Simulation summary

When a Zn atom (neighbours O at 1.85, 1.91 and 2.00 Å; nearest metal Ga at 2.87 Å; 1.99 Å from the defect) at an O vacancy (charge +1; the missing O was bonded to 2 In, 1 Ga and 1 Zn; nearest metals Ga at 1.6 Å, Zn at 2.0 Å, In at 2.1 Å, In at 2.5 Å and Zn at 3.3 Å) in amorphous InGaZnO4 (cooled at 3 K/ps) is calculated with LAK on r2SCAN geometries (remark: not checked against measurements; a learned potential made the glass; the isotropic part lacks core polarization; this form is never the stable one in HSE06), the Fermi contact term a_iso for ⁶⁷Zn is 33.0 MHz, the ⁶⁷Zn hyperfine principal value (smallest in magnitude) is 21.9 MHz, the ⁶⁷Zn hyperfine principal value (intermediate in magnitude) is 28.2 MHz and the ⁶⁷Zn hyperfine principal value (largest in magnitude) is 49.0 MHz.
We ran r2SCAN on a Zn atom (neighbours O at 1.89, 1.89 and 1.92 Å; H at 1.77 Å; nearest metal Zn at 2.79 Å; 1.77 Å from the defect) at interstitial H (charge 0; as H on metal; nearest metals Zn at 1.8 Å, Zn at 1.8 Å, Zn at 1.8 Å, In at 2.9 Å and Zn at 3.3 Å) in amorphous multicomponent oxide with In, Ga and Zn cations in a mole ratio of 5:1:6 (remark: a learned potential made the glass; the structure isn't a minimum in HSE06; the isotropic part lacks core polarization; this form is never the stable one in HSE06) and found that its Fermi contact term a_iso for ⁶⁷Zn is -25.7 MHz, its ⁶⁷Zn hyperfine principal value (smallest in magnitude) is -15.0 MHz, its ⁶⁷Zn hyperfine principal value (intermediate in magnitude) is -24.8 MHz and its ⁶⁷Zn hyperfine principal value (largest in magnitude) is -37.3 MHz.
When a Zn atom (neighbours O at 1.99, 2.00, 2.01 and 2.04 Å; H at 1.70 Å; nearest metal Zn at 3.02 Å; 1.7 Å from the defect) at interstitial H (charge 0; as H on metal; nearest metals Zn at 1.7 Å, Zn at 1.7 Å, Zn at 3.3 Å, Ga at 3.4 Å and In at 3.5 Å) in amorphous multicomponent oxide with In, Ga and Zn cations in a mole ratio of 1:1:4 is calculated with r2SCAN (remark: a learned potential made the glass; the structure isn't a minimum in HSE06; the isotropic part lacks core polarization; this form is never the stable one in HSE06), the Fermi contact term a_iso for ⁶⁷Zn is -49.3 MHz, the ⁶⁷Zn hyperfine principal value (smallest in magnitude) is -34.6 MHz, the ⁶⁷Zn hyperfine principal value (intermediate in magnitude) is -44.9 MHz and the ⁶⁷Zn hyperfine principal value (largest in magnitude) is -68.2 MHz.
We ran LAK on r2SCAN geometries on a Zn atom (neighbours O at 1.93, 1.97 and 2.01 Å; nearest metal Zn at 2.93 Å; 1.97 Å from the defect) at an O vacancy (charge +1; the missing O was bonded to 2 Ga and 1 Zn; nearest metals Ga at 1.6 Å, Zn at 2.0 Å, Ga at 2.9 Å, Zn at 3.0 Å and Ga at 3.4 Å) in amorphous Ga-Zn oxide (Ga:Zn = 1:5) (remark: not checked against measurements; a learned potential made the glass; the isotropic part lacks core polarization; this form is never the stable one in HSE06) and found that its Fermi contact term a_iso for ⁶⁷Zn is 37.8 MHz, its ⁶⁷Zn hyperfine principal value (smallest in magnitude) is 30.9 MHz, its ⁶⁷Zn hyperfine principal value (intermediate in magnitude) is 32.4 MHz and its ⁶⁷Zn hyperfine principal value (largest in magnitude) is 50.2 MHz.
When a Zn atom (neighbours O at 1.95, 1.97, 1.99 and 2.10 Å; nearest metal Zn at 3.11 Å; 4.13 Å from the defect) at interstitial H (charge 0; as H on metal; nearest metals Zn at 1.8 Å, Ga at 2.4 Å, Ga at 2.6 Å, Ga at 3.1 Å and Ga at 3.3 Å) in amorphous multicomponent oxide with In, Ga and Zn cations in a mole ratio of 1:3:2 is calculated with r2SCAN (remark: a learned potential made the glass; the isotropic part lacks core polarization; this form is never the stable one in HSE06), the Fermi contact term a_iso for ⁶⁷Zn is -0.3 MHz, the ⁶⁷Zn hyperfine principal value (smallest in magnitude) is -0.5 MHz, the ⁶⁷Zn hyperfine principal value (intermediate in magnitude) is 1.4 MHz and the ⁶⁷Zn hyperfine principal value (largest in magnitude) is -1.7 MHz.
We ran r2SCAN on a Zn atom (neighbours O at 1.99, 2.04, 2.08, 2.10 and 2.11 Å; H at 1.85 Å; nearest metal Ga at 2.98 Å; 1.85 Å from the defect) at interstitial H (charge 0; as H on metal; nearest metals Zn at 1.9 Å, Zn at 1.9 Å, In at 2.8 Å, In at 3.0 Å and Ga at 3.2 Å) in amorphous In-Ga-Zn oxide (In:Ga:Zn = 2:3:1) (remark: a learned potential made the glass; the isotropic part lacks core polarization; this form is never the stable one in HSE06) and found that its Fermi contact term a_iso for ⁶⁷Zn is -42.1 MHz, its ⁶⁷Zn hyperfine principal value (smallest in magnitude) is -23.7 MHz, its ⁶⁷Zn hyperfine principal value (intermediate in magnitude) is -50.4 MHz and its ⁶⁷Zn hyperfine principal value (largest in magnitude) is -52.1 MHz.
When a Zn atom (neighbours O at 1.82, 1.97 and 1.99 Å; nearest metal Zn at 2.78 Å; 2.02 Å from the defect) at an O vacancy (charge +1; the missing O was bonded to 1 Ga and 2 Zn; nearest metals Ga at 1.8 Å, Zn at 2.0 Å, Zn at 2.3 Å, Ga at 3.2 Å and Ga at 3.5 Å) in amorphous multicomponent oxide with In, Ga and Zn cations in a mole ratio of 1:4:1 is calculated with r2SCAN (remark: not checked against measurements; a learned potential made the glass; the isotropic part lacks core polarization; this form is never the stable one in HSE06), the Fermi contact term a_iso for ⁶⁷Zn is 56.8 MHz, the ⁶⁷Zn hyperfine principal value (smallest in magnitude) is 50.9 MHz, the ⁶⁷Zn hyperfine principal value (intermediate in magnitude) is 55.9 MHz and the ⁶⁷Zn hyperfine principal value (largest in magnitude) is 63.6 MHz.
We ran HSE06 on r2SCAN geometries on a Zn atom (neighbours O at 1.93, 1.95 and 2.09 Å; nearest metal Ga at 2.68 Å; 4.52 Å from the defect) at an O vacancy holding one H (charge 0; as H on metal; the missing O was bonded to 1 Ga and 3 Zn; nearest metals Ga at 1.8 Å, Zn at 2.0 Å, Zn at 2.0 Å, Zn at 2.6 Å and In at 3.3 Å) in amorphous multicomponent oxide with In, Ga and Zn cations in a mole ratio of 1:3:6 (remark: not checked against measurements; a learned potential made the glass; the isotropic part lacks core polarization; this form is never the stable one in HSE06) and found that its Fermi contact term a_iso for ⁶⁷Zn is 56.3 MHz, its ⁶⁷Zn hyperfine principal value (smallest in magnitude) is 44.0 MHz, its ⁶⁷Zn hyperfine principal value (intermediate in magnitude) is 53.3 MHz and its ⁶⁷Zn hyperfine principal value (largest in magnitude) is 71.6 MHz.
We ran LAK on r2SCAN geometries on a Zn atom (neighbours O at 1.88, 1.97 and 2.04 Å; nearest metal Zn at 2.82 Å; 2.09 Å from the defect) at an O vacancy (charge +1; the missing O was bonded to 1 In, 1 Ga and 2 Zn; nearest metals Zn at 2.1 Å, Zn at 2.1 Å, In at 2.5 Å, Ga at 2.9 Å and Ga at 3.2 Å) in amorphous In-Ga-Zn oxide (In:Ga:Zn = 3:1:2) (remark: not checked against measurements; a learned potential made the glass; it may ionize in a larger cell; the isotropic part lacks core polarization; this form is never the stable one in HSE06) and found that its Fermi contact term a_iso for ⁶⁷Zn is 161 MHz, its ⁶⁷Zn hyperfine principal value (smallest in magnitude) is 153 MHz, its ⁶⁷Zn hyperfine principal value (intermediate in magnitude) is 154 MHz and its ⁶⁷Zn hyperfine principal value (largest in magnitude) is 176 MHz.
We ran LAK on r2SCAN geometries on a Zn atom (neighbours O at 1.97, 1.97, 1.98 and 2.03 Å; nearest metal Ga at 2.91 Å; 4.94 Å from the defect) at an O vacancy (charge +1; the missing O was bonded to 1 In, 1 Ga and 1 Zn; nearest metals Ga at 1.8 Å, Zn at 1.9 Å, In at 2.4 Å, Zn at 3.3 Å and Zn at 3.4 Å) in amorphous In-Ga-Zn oxide (In:Ga:Zn = 2:1:2) (remark: not checked against measurements; a learned potential made the glass; the isotropic part lacks core polarization; this form is never the stable one in HSE06) and found that its Fermi contact term a_iso for ⁶⁷Zn is 16.0 MHz, its ⁶⁷Zn hyperfine principal value (smallest in magnitude) is 14.8 MHz, its ⁶⁷Zn hyperfine principal value (intermediate in magnitude) is 15.3 MHz and its ⁶⁷Zn hyperfine principal value (largest in magnitude) is 17.9 MHz.
We ran HSE06 on r2SCAN geometries on a Zn atom (neighbours O at 1.92, 1.97 and 2.00 Å; nearest metal Zn at 2.49 Å; 2.06 Å from the defect) with the most spin in its sphere at an O vacancy (charge +1; the missing O was bonded to 1 In and 3 Zn; nearest metals Zn at 1.6 Å, In at 2.1 Å, Zn at 2.1 Å, Zn at 2.5 Å and Zn at 3.1 Å) in In-Zn-O in the amorphous phase (In:Zn at. ratio 1:3) (remark: not checked against measurements; a learned potential made the glass; it may ionize in a larger cell; the isotropic part lacks core polarization; this form is never the stable one in HSE06) and found that its Fermi contact term a_iso for ⁶⁷Zn is 239 MHz, its ⁶⁷Zn hyperfine principal value (smallest in magnitude) is 228 MHz, its ⁶⁷Zn hyperfine principal value (intermediate in magnitude) is 231 MHz and its ⁶⁷Zn hyperfine principal value (largest in magnitude) is 257 MHz.
We ran HSE06 on r2SCAN geometries on a Zn atom (neighbours O at 1.95, 2.01, 2.03 and 2.15 Å; nearest metal Zn at 2.79 Å; 3.93 Å from the defect) at interstitial H (charge 0; as H on metal; nearest metals Zn at 1.7 Å, Zn at 1.7 Å, Zn at 2.4 Å, Zn at 2.7 Å and Zn at 2.8 Å) in In-Zn-O in the amorphous phase (In:Zn at. ratio 1:5) (remark: a learned potential made the glass; the isotropic part lacks core polarization; this form is never the stable one in HSE06) and found that its Fermi contact term a_iso for ⁶⁷Zn is -7.9 MHz, its ⁶⁷Zn hyperfine principal value (smallest in magnitude) is -6.3 MHz, its ⁶⁷Zn hyperfine principal value (intermediate in magnitude) is -8.2 MHz and its ⁶⁷Zn hyperfine principal value (largest in magnitude) is -9.2 MHz.
We ran LAK on r2SCAN geometries on a Zn atom (neighbours O at 2.01, 2.04, 2.05, 2.06 and 2.12 Å; nearest metal Ga at 2.93 Å; 5.01 Å from the defect) at an O vacancy (charge +1; the missing O was bonded to 2 Ga and 1 Zn; nearest metals Ga at 1.8 Å, Zn at 2.0 Å, Ga at 2.7 Å, Ga at 3.2 Å and Ga at 3.7 Å) in Ga-Zn-O in the amorphous phase (Ga:Zn at. ratio 5:1) (remark: not checked against measurements; a learned potential made the glass; the isotropic part lacks core polarization; this form is never the stable one in HSE06) and found that its Fermi contact term a_iso for ⁶⁷Zn is 10.5 MHz, its ⁶⁷Zn hyperfine principal value (smallest in magnitude) is 9.9 MHz, its ⁶⁷Zn hyperfine principal value (intermediate in magnitude) is 10.1 MHz and its ⁶⁷Zn hyperfine principal value (largest in magnitude) is 11.5 MHz.
We ran r2SCAN on a Zn atom (neighbours O at 1.87, 1.93, 1.96 and 1.99 Å; nearest metal In at 3.05 Å; 3.72 Å from the defect) at interstitial H (charge 0; as H on metal; nearest metals Zn at 1.7 Å, In at 2.1 Å, Zn at 2.6 Å, In at 2.8 Å and In at 3.0 Å) in amorphous multicomponent oxide with In, Ga and Zn cations in a mole ratio of 2:1:1 (remark: a learned potential made the glass; the structure isn't a minimum in HSE06; the isotropic part lacks core polarization; this form is never the stable one in HSE06) and found that its Fermi contact term a_iso for ⁶⁷Zn is -7.9 MHz, its ⁶⁷Zn hyperfine principal value (smallest in magnitude) is -5.2 MHz, its ⁶⁷Zn hyperfine principal value (intermediate in magnitude) is -8.0 MHz and its ⁶⁷Zn hyperfine principal value (largest in magnitude) is -10.5 MHz.
We ran r2SCAN on a Zn atom (neighbours O at 1.91, 1.94, 1.97 and 2.02 Å; nearest metal Ga at 2.97 Å; 4.32 Å from the defect) at an O vacancy (charge +1; the missing O was bonded to 2 Ga and 1 Zn; nearest metals Ga at 1.8 Å, Zn at 2.4 Å, Ga at 3.0 Å, Ga at 3.1 Å and Ga at 3.2 Å) in amorphous Ga-Zn oxide (Ga:Zn = 2:1) (remark: not checked against measurements; a learned potential made the glass; the isotropic part lacks core polarization; this form is never the stable one in HSE06) and found that its Fermi contact term a_iso for ⁶⁷Zn is 8.7 MHz, its ⁶⁷Zn hyperfine principal value (smallest in magnitude) is 7.9 MHz, its ⁶⁷Zn hyperfine principal value (intermediate in magnitude) is 8.2 MHz and its ⁶⁷Zn hyperfine principal value (largest in magnitude) is 10.0 MHz.
When a Zn atom (neighbours O at 1.91, 1.97 and 2.00 Å; H at 1.64 Å; nearest metal Zn at 2.72 Å; 1.64 Å from the defect) at an O vacancy holding one H (charge 0; as H on metal; the missing O was bonded to 1 In and 3 Zn; nearest metals Zn at 2.0 Å, Zn at 2.2 Å, Zn at 2.3 Å, In at 2.4 Å and Zn at 2.7 Å) in amorphous In-Zn oxide (In:Zn = 1:2) is calculated with r2SCAN (remark: not checked against measurements; a learned potential made the glass; it may ionize in a larger cell; the isotropic part lacks core polarization; this form is never the stable one in HSE06), the Fermi contact term a_iso for ⁶⁷Zn is 12.6 MHz, the ⁶⁷Zn hyperfine principal value (smallest in magnitude) is 11.3 MHz, the ⁶⁷Zn hyperfine principal value (intermediate in magnitude) is 11.7 MHz and the ⁶⁷Zn hyperfine principal value (largest in magnitude) is 14.9 MHz.
We ran LAK on r2SCAN geometries on a Zn atom (neighbours O at 1.91, 1.96, 1.99 and 2.17 Å; nearest metal Ga at 2.85 Å; 4.55 Å from the defect) at an O vacancy (charge +1; the missing O was bonded to 2 Ga and 1 Zn; nearest metals Ga at 1.8 Å, Zn at 2.5 Å, Ga at 2.7 Å, Zn at 3.6 Å and Ga at 3.7 Å) in Ga-Zn-O in the amorphous phase (Ga:Zn at. ratio 1:1) (remark: not checked against measurements; a learned potential made the glass; the isotropic part lacks core polarization; this form is never the stable one in HSE06) and found that its Fermi contact term a_iso for ⁶⁷Zn is 11.8 MHz, its ⁶⁷Zn hyperfine principal value (smallest in magnitude) is 11.2 MHz, its ⁶⁷Zn hyperfine principal value (intermediate in magnitude) is 11.4 MHz and its ⁶⁷Zn hyperfine principal value (largest in magnitude) is 12.7 MHz.
We ran r2SCAN on the metal with the most spin at interstitial H (charge 0; with a neutral H atom or a hole on O) in amorphous multicomponent oxide with In, Ga and Zn cations in a mole ratio of 1:1:2 (remark: a learned potential made the glass; the isotropic part lacks core polarization; such forms are almost never the stable ones; some sites aren't minima in HSE06; most sites ionize in HSE06) and found that its isotropic ⁶⁷Zn hyperfine coupling (mean over 10 sites where that is Zn) is -37.0 MHz, its isotropic ⁶⁷Zn hyperfine coupling (lowest of 10 sites where that is Zn) is -61.0 MHz, its isotropic ⁶⁷Zn hyperfine coupling (highest of 10 sites where that is Zn) is -1.0 MHz, its scatter (1σ) of the isotropic ⁶⁷Zn hyperfine coupling (over 10 sites where that is Zn) is 20 MHz, its isotropic ⁶⁷Zn hyperfine coupling (mean over the 3 sites where it's bonded to 3 O and 1 H) is -31.0 MHz and its isotropic ⁶⁷Zn hyperfine coupling (mean over the 5 sites where it's bonded to 4 O and 1 H) is -48.0 MHz.
When a Zn atom (neighbours O at 2.04, 2.05, 2.07, 2.19 and 2.20 Å; nearest metal Ga at 2.84 Å; 4.2 Å from the defect) at an O vacancy (charge +1; the missing O was bonded to 2 Ga and 2 Zn; nearest metals Zn at 1.7 Å, Ga at 1.8 Å, Ga at 2.2 Å, Zn at 2.9 Å and Ga at 3.6 Å) in Ga-Zn-O in the amorphous phase (Ga:Zn at. ratio 1:2) is calculated with HSE06 on r2SCAN geometries (remark: not checked against measurements; a learned potential made the glass; the isotropic part lacks core polarization; this form is never the stable one in HSE06), the Fermi contact term a_iso for ⁶⁷Zn is 12.6 MHz, the ⁶⁷Zn hyperfine principal value (smallest in magnitude) is 12.4 MHz, the ⁶⁷Zn hyperfine principal value (intermediate in magnitude) is 12.4 MHz and the ⁶⁷Zn hyperfine principal value (largest in magnitude) is 12.9 MHz.
When a Zn atom (neighbours O at 1.90, 1.96, 2.07 and 2.34 Å; nearest metal Ga at 3.04 Å; 2.32 Å from the defect) at an O vacancy (charge +1; the missing O was bonded to 1 In, 2 Ga and 1 Zn; nearest metals Ga at 1.8 Å, Zn at 2.3 Å, Ga at 2.4 Å, In at 2.5 Å and Ga at 3.6 Å) in amorphous multicomponent oxide with In, Ga and Zn cations in a mole ratio of 1:2:1 is calculated with LAK on r2SCAN geometries (remark: not checked against measurements; a learned potential made the glass; the isotropic part lacks core polarization; this form is never the stable one in HSE06), the Fermi contact term a_iso for ⁶⁷Zn is 17.3 MHz, the ⁶⁷Zn hyperfine principal value (smallest in magnitude) is 14.4 MHz, the ⁶⁷Zn hyperfine principal value (intermediate in magnitude) is 15.1 MHz and the ⁶⁷Zn hyperfine principal value (largest in magnitude) is 22.2 MHz.